Simulation summary

formula & symmetry & case & method & remark & result \\
\hline
TiIr$_3$O$_8$ & C2/m, monoclinic & uniaxial [010] strain of +3.6% & SevenNet-l3i5 (machine-learned potential) & - & strain energy 13.43 meV per atom; applied uniaxial stress (σ > 0 for tension) 11.60 GPa \\
Tb$_3$Fe$_2$GeSi & Pbcm, orthorhombic & - & DFT (PBE) & - & volume 20 Å³/atom \\
ordered Ge$_{0.3125}$Si$_{0.6875}$ & Pm, monoclinic & biaxially strained by -1% in the (001) plane & DFT (PBEsol) & - & volume 21 Å³/atom \\
Sc2Cd3SnO8 & Cm & - & revTPSS & doubtful: it includes the strain energy of another functional's geometry & heat of formation -2.0 eV atom⁻¹ \\
ordered Sn$_{0.5}$Ge$_{0.2}$Si$_{0.3}$ & R3m, rhombohedral & uniaxial [0001] strain of +1.5% & GFN1-xTB (tight binding) & - & strain energy 1.240 meV per atom; applied uniaxial stress (σ > 0 for tension) 1.034 GPa \\
MgHgSeTe & Pmm2 & on the lattice of MgMnSeTe & MS2 & - & hole effective mass (harmonic mean over directions) 0.216 mₑ \\
La$_3$PrO$_4$Cl$_4$ & I4mm, tetragonal & - & MACE-MPA-0 (machine-learned potential) & without LO-TO splitting & highest optical phonon frequency at Γ 496 cm-1 \\
MoSSe & - & ultrathin sheet & DFT (r2SCAN) & doubtful & electron work function 4.5 eV \\